Computed values

1. Ca9In4 (101) surface (space group I4/m), 4.9 Å thick film: LDA DOS within ~0.2 eV of EF 0.507 states/eV per atom
2. Pd2Ni6N, (111) film, about 8 Å thick (on the ordered crystal's own axes), with V for the outermost Ni: HSE06 work function φ 4.95 eV
3. LaScZn4 (space group F-43m), point defect Sc_La[0], 24-atom supercell, elemental reference states: r2SCAN ΔEf -0.02 eV
4. Rb2YScS4, (11-20)-cut slab, ~8 Å thick: PBEsol electron affinity χ 2.32 eV
5. PdPt3S4 (space group P42/m): B1WC calculated largest spacing between adjacent energy levels near the Fermi level 1.195 eV, calculated ε(lowest unoccupied) − ε(highest occupied) 1.195 eV
6. Nb4VC2N3 (space group P3m1), Co substituting for V, 1 in 4: r2SCAN+rVV10 (remark: doubtful) net spin magnetisation per cell 1.017 μ_B
7. BaSr2Fe2O6 (space group I4/mmm): PBEsol (remark: not the ground state) transverse sound velocity vt of the polycrystalline aggregate 3.239 km s⁻¹, Debye characteristic temperature from elastic data 445.6 K
8. Y6GaTe5 (space group C2/m), Ti substituting for Y (site 1 of 2), 1 in 18: r2SCAN cell length a 7.516 angstrom, b-axis length 13.00 angstrom, cell length c 7.517 angstrom, ⟨d⟩ from the doped site to its 6 NNs 3.046 angstrom, change in average atomic volume -0.738 %
9. MgSc2CSn (space group P2/m): r2SCAN+D3(BJ)-ATM+SOC DOS within ~0.4 eV of EF 0.152 states/eV per atom
10. Ca2ZrPd9 (space group P4/mmm): HSE12s DOS within ~0.4 eV of EF 0.284 states/eV per atom
11. ZrCu9Zn2 (space group C2/m): r2SCAN DOS within ~0.4 eV of EF 0.465 states/eV per atom
12. MgCu2SiSe4 (space group Pmn21), point defect Pb_Si, site fraction 1/4: HSE06 substitution energy E_sub 1.33 eV